{"compound": "Al0.5Ga0.5As/Al0.875Ga0.125As interface on a (110) GaAs substrate", "method": "HSE06 + SOC", "conduction band offset ΔEc (positive if lower in Al0.5Ga0.5As) [eV]": -0.194, "valence band offset ΔEv (positive if lower in Al0.875Ga0.125As) [eV]": 0.212, "calculated band gap of Al0.5Ga0.5As [eV]": 1.943, "calculated band gap of Al0.875Ga0.125As [eV]": 1.961}